First-principles data

Formula  Space group  Method  Result
Ru3FeLa4As4O4  P-42m  r2SCAN with spin–orbit coupling  magnetocrystalline anisotropy energy per unit volume -0.38 MJ/m³; magnetocrystalline energy -0.69 meV per magnetic atom; spin contribution to the magnetization 0.05 T
AuTeI  P21/c  r2SCAN+rVV10  electron effective mass m* (in-plane) 0.57 m0; electron effective mass for density of states calculations 2.3 m0; NC (300 K) 8.8e+19 per cm³; energy offset of the second conduction band from the first 0.01 eV; hole effective mass 1.5 m0; in-plane hole effective mass m*h,∥ 1.4 m0
PuCaN2  R-3m  DFT (r2SCAN)  average volume per atom 15.1 Å³ per atom
C4H10Cl2N2NiO2  P21/c  r2SCAN+rVV10  abs(CQ) for Ni 11.8 MHz; highest-frequency Ni NQR line 6.02 MHz; electric field gradient Vzz at O -14.5 ×10²¹ V/m²; oxygen electric field gradient (EFG) asymmetry parameter 0.62; abs(CQ) for O 8.98 MHz; highest-frequency O NQR line 2.53 MHz